Calculations on 4H-SiC:Ti (P63mc, [Ti] = 3.0×10²¹ cm⁻³, 6.25% of C sites) (charge-neutral periodic doping, quasicubic site bonded to 4 silicon atoms, cell fixed to the undoped r2SCAN lattice, dopant site symmetry m, no spin-orbit interaction) with TASK on r2SCAN geometries (remark: not checked against measurements; the structure may be peculiar to so small a cell) yield a calculated mean energy of the second-lowest impurity band in the gap above the valence band edge of 1.79 eV, a calculated lower band edge of the next-to-lowest impurity band in the gap, above E_V of 1.66 eV, a calculated upper edge of the second-lowest dopant-induced band in the band gap above the valence-band maximum of 2.06 eV, an occupation of the second-lowest in-gap impurity band of 100 %, a percentage of the second-lowest gap impurity band residing on the Ti atom of 46 % and a Ti-neighbor fraction of the second-lowest IB in the gap of 25 %.
With TASK on r2SCAN geometries, we obtain for GaN (P63mc) with Bi on 6.25% of the N sites (2.7×10²¹ cm⁻³) (periodic array of neutral dopants, at the undoped r2SCAN lattice, no spin-orbit coupling) (remark: not checked against measurements) a calculated mean energy of the second-lowest impurity band in the gap above the valence band edge of 1.44 eV, a calculated lower band edge of the next-to-lowest impurity band in the gap, above E_V of 1.08 eV, a calculated upper edge of the second-lowest dopant-induced band in the band gap above the valence-band maximum of 2.86 eV, an occupation of the second-lowest in-gap impurity band of 100 %, a percentage of the second-lowest gap impurity band residing on the Bi atom of 36 % and a Bi-neighbor fraction of the second-lowest IB in the gap of 22 %.
With LAK on r2SCAN geometries, we obtain for SiC (polytype 4H, P63mc) with 7.6×10²⁰ cm⁻³ of Ti impurities at 1.56% occupancy of the C sublattice (charge-neutral periodic doping, quasicubic site bonded to 4 silicon atoms, cell fixed to the undoped r2SCAN lattice, dopant site symmetry m, no spin-orbit interaction) (remark: not checked against measurements) a calculated mean energy of the second-lowest impurity band in the gap above the valence band edge of 1.91 eV, a calculated lower band edge of the next-to-lowest impurity band in the gap, above E_V of 1.80 eV, a calculated upper edge of the second-lowest dopant-induced band in the band gap above the valence-band maximum of 1.98 eV, an occupation of the second-lowest in-gap impurity band of 100 %, a percentage of the second-lowest gap impurity band residing on the Ti atom of 48 % and a Ti-neighbor fraction of the second-lowest IB in the gap of 24 %.
Calculations on monoclinic β-Ga₂O₃ (C2/m) with 5.56% of the O atoms replaced by I (3.2×10²¹ cm⁻³) (neutral dopant superlattice, 3 Ga nearest neighbors, 1 of them tetrahedrally coordinated, lattice fixed at the undoped r2SCAN value, without SOC) with r2SCAN meta-GGA (remark: not checked against measurements; the valence band edge is ill-defined) yield a calculated mean energy of the second-lowest impurity band in the gap above the valence band edge of 0.54 eV, a calculated lower band edge of the next-to-lowest impurity band in the gap, above E_V of 0.36 eV, a calculated upper edge of the second-lowest dopant-induced band in the band gap above the valence-band maximum of 0.85 eV, an occupation of the second-lowest in-gap impurity band of 100 %, a percentage of the second-lowest gap impurity band residing on the I atom of 37 % and an I-neighbor fraction of the second-lowest IB in the gap of 5 %.